First-principles data

formula  system  functional  remark  d_min(F_ads–Zn_surf) [Å]  longest F–Zn bond length to the surface [Å]  vertical position with respect to the top non-H surface atom prior to adsorption [Å]
fluorinated ZnO(10-10) surface of wurtzite, 11.9 F per nm²  F atom (bonded to 3 Zn of the surface) of reacted F2 (split into 2 × F (on Zn)), areal coverage of 0.75 per square nanometer  r2SCAN+rVV10  the surface is metastable, as it has a lower form; other products may be lower  2.00  2.04  -1.5